DFT results

## trigonal CaAs2O6 (10-12) surface (P-31m)
r2SCAN results
specific surface energy: 0.9 J/m2

## orthorhombic CsPrZnSeS2 (Pnma)
r2SCAN+rVV10 results
remark: 4f moments left out
magnetization M: 0.0 Bohr magnetons per atom

## Sr4SnTe5 (C2/m)
r2SCAN+rVV10 results
modulus of rigidity (G): 23 GPa
elastic modulus: 58 GPa

## Be2TeSe (Pna21), (120) surface
r2SCAN+rVV10 results
specific surface energy: 0.6 J/m2

## orthorhombic Zn3Ga2Te4 (Pmm2)
r2SCAN+rVV10 results
calculated Kane energy EP of the lowest direct interband transition: 0.76 eV

## alpha-strontium metatantalate
r2SCAN results
bulk modulus K: 137 GPa

## orthorhombic Dy9S8F11 (Imm2)
r2SCAN+rVV10 with independent particles and HSE06's gap, where absorption reaches 1 per μm results
remark: 0.46 eV above the gap
absorption onset (α = 1 μm⁻¹): 2.64 eV

## tetragonal CuZn2GaSe4 (I-4)
r2SCAN results
mean atomic volume: 22 A^3/atom

## monoclinic Tb2CoGeO6 (P2_1/c), temperature: 300
Boltzmann equation in r2SCAN+rVV10 results
mean relative phonon linewidth at 300 K (BTE, r2SCAN): 2.13 %
proportion of κL due to wave-like phonon tunnelling at 300 K (Boltzmann equation, r2SCAN): 6.47 %

## tetragonal CsTlIn2O4 (I-4)
DD-r2SCANH with spin-orbit coupling results
calculated band gap Eg: 4.1 eV

## rhombohedral Al3Ge2As3 (R3m)
HSE06 results
calculated minimum direct band gap: 1.50 eV

## Ta6Si2O11 (P-3m1)
r2SCAN results
mass density: 10.12 g/cc
energy relative to competing phases: 129 meV/atom
atomisation energy per atom: 7.16 eV/atom

## triclinic Cs3Al3OSe4S (P-1)
r2SCAN results
modulus of rigidity (G): 6 GPa
elastic modulus: 16 GPa

## rhombohedral Fe5Co4Al (R-3m)
r2SCAN results
calculated band gap Eg: 0.0 eV

## Ti6CuCd (Pm-3)
r2SCAN results
heat of formation: 0.0 eV/atom

## monoclinic La2NiHfO6 (P2_1/c)
r2SCAN+U results
bulk modulus K: 162 GPa

## orthorhombic IrAl4 (Cmmm)
r2SCAN results
rms electron velocity at the Fermi level: 7.31 10⁵ m/s
unscreened plasma frequency along a: 5.97 eV
intraband plasma frequency for b-axis polarisation: 2.79 eV
unscreened plasma frequency along c: 4.06 eV

## rhombohedral Ti3NbB3O13 (R3)
a fit to the RPA's screening (on r2SCAN's bands) results
inverse screening length: 1.43 Å⁻¹

## orthorhombic DyFeB4 (Pbam)
r2SCAN results
mean atomic volume: 10 A^3/atom

## sulvanite Cu3NbTe4 (110) surface
r2SCAN results
specific surface energy: 0.5 J/m2

## orthorhombic YSn2 (Cmcm)
rev-vdW-DF2 results
mean atomic volume: 26 A^3/atom

## monoclinic CaPb3Dy2Ta2O12 (Pc)
r2SCAN results
heat of formation: -2.8 eV/atom

## rhombohedral TiSnCl6 (R3)
r2SCAN+rVV10 results
mean atomic volume: 25 A^3/atom

## monoclinic germanium ditelluride (P2_1/c)
HSE06 results
calculated band gap Eg: 1.3 eV
measured: GeTe2 (phase not stated): optical gap = 0.81 eV (film, annealed at 120 °C, partly crystallised, Tauc plot)